Q: What does optB88-vdW give for the niobium tungsten sulfide Nb3WS8 in C2/m?
A: The density of states within about 0.4 eV of the Fermi energy is 0.517 states/eV per atom.

Q: What does PBEsol+DMFT give for NiSbSe in Pmn21?
A: The largest screened d-shell local moment in the paramagnetic phase is 0.120 μB, the largest unscreened (instantaneous) d-shell local moment is 1.017 μB and the mass enhancement m*/m is 1.261.

Q: What does LDA give for Mg5STe4 in I-4?
A: The hole eff. mass (directional harmonic avg.) is 0.469 m_0.

Q: What does MEAM (force field) give for the Co-Pd compound Co5Pd in P-3m1 (10 GPa)?
A: The cell volume per atom is 11 Å³ per atom.

Q: What does PBEsol give for Nb5Ru in P4/mmm (+0.8% uniaxial strain along [100])?
A: The cell volume per atom is 17 Å³ per atom.

Q: What does r2SCAN give for Tl2AlIr3Mn3Ta3 in Imm2?
A: The mean nearest-neighbour (NN) distance of thallium for a coordination number of 8 is 2.752 Å.

Q: What does PBEsol give for the scandium tin oxide Sc3SnO in Pm-3m?
A: The cell volume per atom is 17 Å³ per atom.

Task: estimate the MACE-MPA-0 (machine-learned potential) result for the strontium niobium oxide Sr2NbO4 in I4/mmm ([110] axis strained uniaxially by -1%).
Answer: lowest optical phonon frequency at Γ (imaginary shown as negative) 57.62 1/cm

Task: estimate the PBEsol result for the lithium bismuth antimonide Li6BiSb in P4/mmm (superlattice with a 1 + 1 repeat).
Answer: formation energy from the elements -0.6 eV per atom

Q: What does MACE-MPA-0+D3(BJ) (machine-learned potential) give for Ba2MgSeO6 in Fm-3m?
A: The cell volume per atom is 13 Å³ per atom.

Task: estimate the PBEsol result for the hafnium titanium carbide HfTi2C in Cmmm.
Answer: density of states within about 0.2 eV of the Fermi energy 0.793 states/eV per atom, average Fermi velocity 2.851 10⁵ m/s, VRH shear modulus G 72.11 GPa, polycrystalline Young's modulus (Hill) 184.1 GPa, Hill-averaged Poisson ratio 0.276 and longitudinal wave velocity of the polycrystalline aggregate 5.457 km s⁻¹

Q: What does r2SCAN give for ZnAl2Se4 in P-42m (+1.5% uniaxial strain along [110])?
A: The elastic strain energy is 1.498 meV atom⁻¹ and the uniaxial stress σ (positive in tension) is 1.323 GPa.

Q: What does r2SCAN+rVV10 give for HfNb2Se5Te in Cm?
A: The cell volume per atom is 24 Å³ per atom.

Q: What does EAM (force field) give for the Co-Pt compound CoPt5 in P4/mmm?
A: The VRH shear modulus G is 67.97 GPa, the polycrystalline Young's modulus (Hill) is 188.1 GPa, the elastic modulus C11 is 381.8 GPa, the elastic modulus C12 is 210.1 GPa, the elastic modulus C13 is 236.7 GPa and the elastic modulus C33 is 300.5 GPa.

Task: estimate the MS2 result for the calcium gold arsenide Ca2AuAs in Fm-3m.
Answer: cell volume per atom 24 Å³ per atom

Task: estimate the optB86b-vdW result for W in Im-3m (+1% uniaxial strain along [111]).
Answer: in-plane ρλ product 8.132 10⁻¹⁶ Ω m², ρ0 × λ (∥ c) 8.149 10⁻¹⁶ Ω m², elastic strain energy 1.566 meV atom⁻¹ and uniaxial stress σ (positive in tension) 3.351 GPa